Task: estimate the HSE06 on r²SCAN geometries result for an O atom (bonded to 3 In; 2.82 Å from the defect) at an O vacancy holding one H (charge +1; as H on metal; the missing O was bonded to 3 In and 1 Ga; nearest metals In at 2.1 Å, Ga at 2.2 Å, In at 2.3 Å, In at 2.7 Å and Zn at 3.0 Å) in a-In–Ga–Zn–O with cation ratio In:Ga:Zn = 4:1:1 (remark: such values missed their lab check; a learned potential made the glass; the sign means little, as η is near 1).
Answer: quadrupole coupling C_Q of ¹⁷O 3.40 MHz

Q: What does r²SCAN + a Boltzmann size-effect model give for magnesium aluminum silicide (MgAlSi) (Pnma, no. 62) ((011) top surface, current along [100], single crystal with fully diffuse surfaces) (remark: not checked against measurements; its bulk resistivity comes from a calculation that missed its lab check)?
A: The square-wire resistivity at 295 K (5 nm wide) is 139 μΩ cm, the square-wire resistivity at 295 K (10 nm wide) is 87.5 μΩ cm and the square-wire resistivity at 295 K (20 nm wide) is 61.1 μΩ cm.